Computed values

formula & case & theory & remark & stable charge with the Fermi level at the VBM of amorphous Si3N4 [e] & stable charge with the Fermi level at the CBM of amorphous Si3N4 [e] \\
\hline
Si dangling bond (backed by two N and one O) with As in place of the Si near the interface of SiO2 on Si3N4 & 0.7 Å from interface 2 on the amorphous Si$_3$N$_4$ side & hybrid DFT (HSE06) & one site in one model; shallow levels aren't counted & 0.00 & -2 \\